First-principles data

Formula, Symmetry, Case, Functional, Remark, Result
reaction Ir(C2H4)2(acac)* → Ir(CH3C(O)CC(CH3)O)(C2H4)2* + H* on Ir(111), -, acac: acetylacetonate, optB88-vdW//rev-vdW-DF2, this method puts whole depositions too far uphill, "reaction energy relative to isolated adsorbed species, without coadsorbate interactions -0.33 eV"
Ti-alloyed polar Pca2₁ Hf0.5Zr0.5O2 with Ti on 9.38% of cation sites, -, "zero external stress, single Zr15Hf14Ti3O64 SQS cell, concerted ferroelectric switching by O migration across the cation layers via Pbcm", DFT-LDA, the same calculation in r2SCAN+rVV10 missed its lab check; real films switch at far lower fields, "intrinsic coercive field from max. dE/dP along the path, forward switching 15.2 MV/cm; intrinsic coercive field from the maximum slope of the switching path, backward 15.2 MV/cm"
interstitial H in amorphous In-Ga oxide (In:Ga = 1:2), -, 180-atom sample no. 1, HSE06 (relaxed in HSE06) + transition-state theory with r2SCAN prefactors, "a learned potential made the glass; the activation energy is too high, to judge by measurements; the highest saddle's energy is only estimated", "E_a of defect diffusion in charge state +1, 100–400 °C 1.44 eV; base-10 logarithm of the diffusivity prefactor D_0 in cm²/s in the +1 charge state, 100–400 °C -1.1"
α-cristobalite SiO2(101) with 4.9 single silanols per nm², -, "reaction O-SiMe2(NMe2)* + H2O + H2O → O-SiMe2(OH)* + HNMe2 + H2O (co-reactant's ligand exchange; following O-H* + SiMe2(NMe2)2 → O-SiMe2(NMe2)* + HNMe2; the grafted Si is bonded to one O of the surface), 1.63 nm² cell", rev-vdW-DF2//r2SCAN+rVV10, not checked against measurements, "pre-reaction co-adsorption energy of both molecules, negative for binding -0.71 eV; overall reaction energy, from separated reactants to separated products -0.20 eV; reaction energy for the lowest-energy site found, between separated reactants and separated products -0.39 eV; product-complex energy relative to the separated reactants (products adsorbed, not yet desorbed) -1.10 eV; E(both gaseous products desorbed) − E(both adsorbed) 0.90 eV"
amorphous 1:3:2 indium-gallium-zinc oxide, -, "In atom (with a share of the trapped electrons; neighbours O at 2.12, 2.18, 2.38 and 2.42 Å; nearest metal Ga at 2.64 Å; 2.2 Å from the defect) at an O vacancy holding one H (charge -1; as H on metal; the missing O was bonded to 1 In and 3 Ga; nearest metals Ga at 1.8 Å, Ga at 2.2 Å, In at 2.2 Å, Ga at 2.4 Å and Ga at 3.0 Å)", r2SCAN ΔSCF, "not checked against measurements; a learned potential made the glass; metals trap two of the electrons, and in HSE06 such forms are almost never as stable as charge +1; includes a lasting rearrangement of the glass; without the cell's charged background, about 0.2 eV higher per unit of positive charge", "In 3d chemical shift in binding energy, referenced to the average of all In sites in the defect-free film -0.32 eV"
Hf-substituted perovskite SrTiO3 (1 Hf on Ti sites per 4 formula units), -, "coherent (001) epilayer on SrRuO3 substrate, SG P1", DFT (PBEsol), not checked against measurements; functionals give different space groups; for one orientation of the dopants, "ΔE_strain relative to the unstrained structure 2.4 meV per formula unit; mean in-plane stress (positive for tension) -1.1 GPa; biaxial misfit strain (+ tensile, − compressive) -1.06 %"
wurtzite GaN, P63mc, "H on N's site, neutral, H relaxed off the site, like an interstitial beside a vacancy, 1e20 defects/cm³", HSE06 (partly with r2SCAN force constants) + T-matrix and Boltzmann transport, "the same calculation in r2SCAN missed its lab check; from a small supercell, whose images affect the defect strongly", "κ_L (⊥ c, 300 K) 85.3 W/m-K; κ_L ∥ c at 300 K 82.5 W/m-K"
diamond cubic Si, Fd-3m, "Ga on Si's site next to interstitial Fe, charge 0, spin 3/2, about C3v symmetry, nucleus: Ga with 4 Si at 2.33 to 2.44 Å and 1 Fe at 2.49 Å, part of the defect, 2.49 Å from the atom with the most spin", DD-PBE0 on HSE06 geometries, the isotropic part lacks core polarization, ⁶⁹Ga isotropic hyperfine coupling -14.5 MHz; ⁶⁹Ga anisotropic hyperfine parameter b (A∥ = a + 2b) -4.06 MHz